orthorhombic Br4 Ca1 K2 (Pbam, orthorhombic)
functional: hybrid DFT (HSE06)
theoretical minimum vertical gap between the valence and conduction bands: 5.59 eV